First-principles data

[r2SCAN meta-GGA] orthorhombic Cs2 Pa1 Se3 (space group Cmcm) (remark: the magnetic order is undecided): net moment = 0.0 μB per atom
[r2SCAN meta-GGA] tetragonal Al4 C2 S1 Se1 (space group I-4): net moment = 0.0 μB per atom
[r2SCAN meta-GGA] cubic Au1 Mn3 N1 (space group Pm-3m) (remark: the magnetic order is undecided): net moment = 2.2 μB per atom
[r2SCAN meta-GGA] monoclinic Au5 In3 Rb2 (space group C2/m): net moment = 0.0 μB per atom